{"formula": "Pd2Pt4Ge3", "sg": "Amm2", "xc": "GGA-PBE", "formation energy per atom [eV per atom]": -0.4}
{"formula": "Ga3 Zr1", "sg": "I4/mmm", "xc": "vdW-DF-cx", "remark": "doubtful: it includes the strain energy of another functional's geometry", "formation energy per atom [eV per atom]": -0.5}
{"formula": "Hf1 N5 Zr4", "sg": "R-3m", "xc": "GGA-PBE", "formation energy per atom [eV per atom]": -1.8}
{"formula": "Hf4 S1 Se3 Te4", "case": "ultrathin sheet", "xc": "PET-OMat-S (machine-learned potential)", "formation energy per atom [eV per atom]": -1.1}
{"formula": "Ni1 Sn2 Zn1", "sg": "P-3m1", "xc": "GGA-PBEsol", "formation energy per atom [eV per atom]": -0.2}
{"formula": "Si6 V2 Zr1", "sg": "C222", "xc": "GGA-PBE", "formation energy per atom [eV per atom]": -0.4}
{"formula": "Fe1 Mn1 Ni2", "sg": "I-4m2", "xc": "PET-OMat-S (machine-learned potential)", "formation energy per atom [eV per atom]": 0.0}
{"formula": "Ba3 Nb1 O8 Ta1", "sg": "R3m", "xc": "GGA-PBE", "formation energy per atom [eV per atom]": -3.0}